AgCd3 (I4/mmm), (111) surface by r²SCAN -> surface formation energy 0.55 J m-2
(100) Be5O5H surface (Cm, #8) by r²SCAN -> surface formation energy 0.79 J m-2
Mg2HgZnSb4 (P21), (001) surface by r²SCAN -> surface formation energy 0.37 J m-2
potassium magnesium bismuth selenide (KMg2BiSe) (P2_1/m, #11), (001) surface plane by r²SCAN+rVV10 -> surface formation energy 0.30 J m-2
WMo6 (R-3m), (10-11) surface by r²SCAN+D4 -> surface formation energy 3.56 J m-2
(11-20) TlCu3In6SiTe13 surface (R3, #146) by r²SCAN+rVV10 (remark: may be polar) -> surface formation energy 0.44 J m-2
CsPrS2 (R-3m), (10-11) surface by r²SCAN+rVV10 -> surface formation energy 0.61 J m-2
Ba2NiWO6 (Fm-3m), (111) surface by r²SCAN+U (remark: may be polar) -> surface formation energy 1.70 J m-2